CsBaVSe4 (space group Pnma)
functional: hybrid DFT (HSE06)
calculated bandgap energy: 2.06 eV

MgSn(BO3)2 (space group R-3)
functional: MPB, on r2SCAN with the gap of HSE06
minimum wavelength for anomalous GVD in a waveguide: 563 nm

InAlSe3 (space group R3m)
functional: r2SCAN+rVV10
magnetic moment per atom: 0.00 μB per atom

KAl3SnP4 (space group R3m), temperature: 300
functional: r2SCAN+rVV10
r2SCAN-BTE phonon thermal conductivity at 300 K, maximised over all directions: 16.74 W/m-K
average lattice thermal conductivity κ_L at 300 K without isotope scattering (Boltzmann transport equation, r2SCAN): 12.30 W/m-K
proportion of heat-carrying phonon scattering due to four-phonon interactions in an r2SCAN BTE calculation at 300 K: 12.1 %
phonon mean free path at which the normalized cumulative κ_L reaches 0.5 (BTE with r2SCAN, T = 300 K): 32.8 nm
a-axis lattice thermal conductivity at 300 K (r2SCAN, phonon BTE): 16.74 W/m-K
lattice thermal conductivity along the b axis at 300 K (BTE, r2SCAN): 16.74 W/m-K

Pb3BiNiNb3O13 (space group Pc), temperature: 300
functional: Boltzmann equation in r2SCAN
r2SCAN average phonon linewidth-to-frequency ratio at 300 K: 4.1 %
proportion of the phonon thermal conductivity due to interband tunnelling at 300 K in r2SCAN: 51 %

TlAgBi2SnS5 (space group R3m)
functional: r2SCAN+rVV10
magnetic moment per atom: 0.00 μB per atom

LiBa2GaP2Se (space group I-4m2), gap: G0W0, wavelength: 248, period: 100, width: 30, height: 150
functional: r2SCAN with the gap of G0W0 from r2SCAN, with independent particles
film n at 248 nm: 2.96
film extinction coefficient at 248 nm: 1.83

BeSi2B2 (space group Pnma)
functional: DFT (r2SCAN)
formation energy from the elements: 0.08 eV/atom

Bi3IrO7 (space group Cmcm), (121) surface
functional: DFT (r2SCAN)
remark: perhaps lowered by a distortion
γ_surf: 0.64 J/m^2

LaSc3C3 (space group R3c)
functional: HSEsol
optical permittivity ε_opt: 15.15
lowest zone-centre optical mode frequency: 84 cm-1
ω_max(Γ) with LO–TO splitting: 636 cm-1

Sr4La4Al6WSiO24 (space group P4mm)
functional: DFT (r2SCAN)
formation energy from the elements: -3.36 eV/atom

La2Hf2O5S2 (space group I4/mmm)
functional: DFT (r2SCAN)
K_0: 131 GPa

In3AsS3 (space group Cm)
functional: perturbation theory (r2SCAN)
ion-clamped dielectric constant passed to AMSET: 6.6

GdFeNi4 (space group Pmma), (301) surface
functional: DFT (r2SCAN)
γ_surf: 2.03 J/m^2

β1-Ni3Si, (111) surface, spin polarization neglected
functional: DFT (r2SCAN)
γ_surf: 2.17 J/m^2

HfTaGeAs3 (space group Pmm2)
functional: DFT (PBEsol)
formation energy from the elements: -0.58 eV/atom

Ag2CdGeS4 (space group P-42m), (001) surface
functional: DFT (r2SCAN)
remark: may be polar
γ_surf: 1.06 J/m^2

InSn5Sb6 (space group P3m1)
functional: r2SCAN+rVV10
plasma frequency anisotropy ω_p,mid/ω_p,max along the principal axes: 1
solar absorptivity of a planar surface: 19 %
daylight transmittance at a film thickness of 10 nm: 12 %
Q_LSP (−ε′/ε″) at 633 nm: 1.16
power reflection coefficient at 633 nm: 82 %
difference in %R between polarizations (λ = 633 nm): 1 points

Ta3In5Pb2Bi5 (space group P4/nmm)
functional: DFT (r2SCAN)
formation energy from the elements: 0.04 eV/atom

PoTe (space group P3_221)
functional: r2SCAN+rVV10
ρ_calc: 7.81 g/cm3
formation energy ΔE_cp relative to the most competing phases: -13 meV per atom
cohesive energy: 2.50 eV/atom

Zr4Mo4Ge3C5 (space group P-3m1)
functional: DFT (PBEsol)
atomic volume: 13.6 Å^3/atom

ZrIr2CdBi2 (space group I-42d)
functional: r2SCAN+rVV10
atomic volume: 22.4 Å^3/atom

Zr2Se3S3 (space group Pm)
functional: r2SCAN+rVV10
magnetic moment per atom: 0.00 μB per atom

CdAl2SiN4 (space group Pnma)
functional: r2SCAN+rVV10
a-axis lattice thermal conductivity at 300 K (r2SCAN, phonon BTE): 29.68 W/m-K
lattice thermal conductivity along the b axis at 300 K (BTE, r2SCAN): 41.68 W/m-K
κ_L along c at 300 K (r2SCAN-BTE): 37.38 W/m-K
phonon mean free path at which the normalized cumulative κ_L reaches 0.5 (BTE with r2SCAN, T = 300 K): 732.1 nm
average lattice thermal conductivity κ_L at 300 K without isotope scattering (Boltzmann transport equation, r2SCAN): 37.26 W/m-K
proportion of heat-carrying phonon scattering due to four-phonon interactions in an r2SCAN BTE calculation at 300 K: 2.8 %